First-principles data

The (010) surface of BaPdCd2 (Cmcm) was studied in r2SCAN, where its specific surface energy equals 0.60 J m⁻².

cubic BaAuGa (110) (P2₁3) was studied in r2SCAN, where its specific surface energy equals 0.73 J m⁻².